{"formula": "intermetallic ZrNiAl", "sg": "P-62m, #189", "xc": "GGA-PBEsol", "average DOS within approximately ±0.2 eV of the Fermi level [states/eV per atom]": 0.531}